DFT results

Compound & System & Theory & Result \\
\hline
CH3CH2I adsorbed on Mo(110) precovered with 2.3 (EtCp) per nm² & 1.75 nm² cell & rev-vdW-DF2 & minimum bond length from adsorbed-species iodine to surface molybdenum 2.79 Å; d(C–H) in the adsorbate 1.10 Å; carbon–carbon bond length in the adsorbate 1.51 Å; d(C–I) in the adsorbate 2.36 Å \\
atomic I coadsorbed with a pre-existing Mo adlayer (17.7 atoms nm⁻²) on Si-terminated Mo$_{3}$Si(110) & slab cell with a surface area of 1.35 nm² & rev-vdW-DF2 & minimum bond length from adsorbed-species iodine to surface molybdenum 2.79 Å \\